Computed values

Calculations on LaSeS in P4bm with HSE06 hybrid DFT (remark: k-mesh untested) yield a 300 K lattice thermal conductivity (LTC) along a from the Peierls–Boltzmann equation using HSE06 of 1.64 W/m·K, a lattice contribution to the thermal conductivity along b at room temperature (Boltzmann transport, HSE06 hybrid functional) of 1.64 W/m·K, a c-axis lattice thermal conductivity at room temperature from the Boltzmann transport equation with HSE06 of 1.67 W/m·K, an average lattice thermal conductivity without isotope scattering at room temperature from the Boltzmann transport equation using HSE06 of 1.66 W/m·K and a largest principal value of the lattice thermal conductivity tensor at room temperature (HSE06, phonon BTE) of 1.67 W/m·K.
With r2SCAN meta-GGA, we obtain for orthorhombic BaPb2 in Pnma an elastic shear modulus of 12 GPa and a Young's modulus of elasticity of 31 GPa.
Calculations on cubic Ca2Ru2O7 in Fd-3m with r2SCAN meta-GGA yield a density of 4.94 g/cm³, an energy above the convex hull of competing phases of 9 meV/atom and a crystal binding energy relative to isolated atoms of 5.31 eV atom⁻¹.
Calculations on Hg2SiSe4 in I-42m with HSE06 hybrid DFT yield a computed bandgap of 1.7 eV.
Calculations on the (010) surface of monoclinic SOF2 in P21 with r2SCAN+rVV10 (remark: may be polar) yield a surface energy per unit area of 0.3 J/m^2.
With r2SCAN meta-GGA, we obtain for RaZrO3 in Pm-3m a static dielectric constant ε0 of 48.
With r2SCAN+U, we obtain for rhombohedral CuFe2PtO4 in R-3m an elastic shear modulus of 62 GPa and a Young's modulus of elasticity of 168 GPa.
Calculations on trigonal HgBe4TeSe3 in P3m1 (temperature: 300) with Boltzmann equation in PET-MAD, on a structure that the potential relaxed and DFT didn't yield a MLIP-BTE ⟨κ_lat⟩ at room temperature of 13.72 W/m·K, a κph at room temperature along the most thermally conductive direction, from the BTE using a machine learning potential (MLP) of 18.96 W/m·K, a lowest directional lattice thermal conductivity at room temperature from the Boltzmann transport equation with a machine-learning interatomic potential of 3.24 W/m·K, an isotopically pure mean κL at room temperature (MLIP, BTE) of 16.79 W/m·K, an average phonon broadening relative to mode frequency at room temperature from the BTE with a machine-learning force field of 0.56 % and a fractional contribution of the wave-like channel to κph at room temperature from the BTE using a machine-learning potential (MLP) of 0.41 %.
Calculations on the (001) surface of monoclinic Li2Ti4O9 in P21/m with r2SCAN meta-GGA yield a surface energy per unit area of 0.7 J/m^2.
With r2SCAN meta-GGA, we obtain for hexagonal VRe4N3 in P63/mmc a maximum local magnetic moment of 1.05 Bohr magnetons, a magnetization of 0.00 T, an unsigned degree of spin polarisation at EF of 0.00 % and an energy gain of the FM state over the most stable alternative spin configuration of -82.7 meV per magnetic atom.
With an optimally tuned hybrid (PBE-based), we obtain for Y2ScH3O3 in Imm2 a tuned short-range exact-exchange mixing parameter of 37.3 % and a spread Ω of the Wannier function used in the optimal tuning of 1.55 Å².
With HSE06 hybrid DFT, we obtain for SrMn3O4 in P2/m an atomic volume of 12 A^3/atom.
Calculations on cubic Mg7Si2Bi2 in Fd-3m with r2SCAN meta-GGA (remark: without spin-orbit coupling) yield a computed bandgap of 0.2 eV.
Calculations on monoclinic RbCrTiV2O8 in Cm with r2SCAN meta-GGA yield an elastic shear modulus of 62 GPa and a Young's modulus of elasticity of 164 GPa.
With r2SCAN+rVV10, we obtain for RaHfSe3 in Pnma a density of 7.32 g/cm³, an energy above the convex hull of competing phases of -20 meV/atom and a crystal binding energy relative to isolated atoms of 5.19 eV atom⁻¹.
With r2SCAN meta-GGA, we obtain for Na2InIrS4 in P4122 a density of 5.22 g/cm³, an energy above the convex hull of competing phases of 15 meV/atom and a crystal binding energy relative to isolated atoms of 3.91 eV atom⁻¹.
Calculations on Ti3NbC2N2 in P4/mmm (spin-orbit: if heavy) with r2SCAN with the coupling to phonons yield a Sommerfeld constant from r2SCAN with any spin-orbit coupling correction included of 11.12 mJ/(mol K²).
With r2SCAN+rVV10, we obtain for monoclinic Tl4Ca3O9 in C2/m an atomic volume of 14 A^3/atom.
With G0W0 from r2SCAN, we obtain for 2H-SiC in P63mc a hole Fermi-surface complexity factor from one-shot GW of 1.7, a hole mass mh at the G_0W_0 level (min. over directions) of 1.13 m_0, a G0W0 hole effective mass along the heaviest direction of 1.32 m_0, an assured hole complexity factor (G0W0) of 1.7 and an assured hole density-of-states effective mass (G0W0) of 1.69 m_0.
Calculations on monoclinic GeB4O8 in C2 with r2SCAN meta-GGA yield an incompressibility of 131 GPa.
Calculations on CsTbO2 in P63/mmc with r2SCAN+rVV10 (remark: 4f moments left out) yield a total magnetic moment per atom of 0.0 μB/atom.
With anisotropic Eliashberg theory in r2SCAN, we obtain for tetragonal ScNb4C4N in I4/mmm (spin-orbit: if heavy) a superconducting transition temperature from anisotropic Eliashberg theory in r2SCAN, including any correction for spin-orbit coupling of 14.5 K.
With r2SCANh, we obtain for CdZn3Si4As8 in P-4 a computed bandgap of 1.9 eV.
Calculations on YSiTe3 in R-3 with r2SCAN+rVV10 yield a density of 5.01 g/cm³, an energy above the convex hull of competing phases of 6 meV/atom and a crystal binding energy relative to isolated atoms of 4.24 eV atom⁻¹.
With r2SCAN meta-GGA, we obtain for Hg3UO6 in R-3 an atomic volume of 17 A^3/atom.
Calculations on Zr3N2 in R-3m with DFT (PBEsol) yield an elastic shear modulus of 75 GPa and a Young's modulus of elasticity of 198 GPa.
With phonons alone in r2SCAN, at 300 K, we obtain for cubic YZrPd6 in Fm-3m (spin-orbit: if heavy) a ρph(300 K) from r2SCAN with any SOC correction of 5.12 uOhm cm and an electronic mean free path ℓ at room temperature from r²SCAN, with any spin–orbit coupling correction included of 51.2 nm.
With the Boltzmann equation for a metal (on r2SCAN's electron-phonon coupling, with PBEsol's spin-orbit correction), we obtain for tetragonal HfTaN in P4/nmm an electronic mean free path ℓ at room temperature of 5.1 nm, a phonon contribution to the electrical resistivity at room temperature of 29.37 uOhm cm, an electrical resistivity of a square nanowire 8 nm wide at room temperature (r2SCAN, with any SOC correction) of 44.1 uOhm cm, a Drude relaxation time at room temperature (r2SCAN, with any spin-orbit correction) of 7.2 fs, a maximum-to-minimum directional resistivity ratio from r2SCAN with any spin-orbit coupling correction of 1.27 and a r2SCAN electron-phonon resistivity at room temperature in the lowest-resistivity direction, including any SOC correction of 27.28 uOhm cm.
Calculations on AlRe2O6 in P42/mnm with r2SCAN meta-GGA yield a computed bandgap of 0.0 eV.
Calculations on RbErHgCl6 in P312 with r2SCAN+rVV10 yield an elastic shear modulus of 5 GPa and a Young's modulus of elasticity of 14 GPa.
With r2SCAN+rVV10, we obtain for NbNS in P213 an atomic volume of 14 A^3/atom.
Calculations on orthorhombic IrV7O16 in Cmmm with r2SCAN+U yield an elastic shear modulus of 124 GPa and a Young's modulus of elasticity of 322 GPa.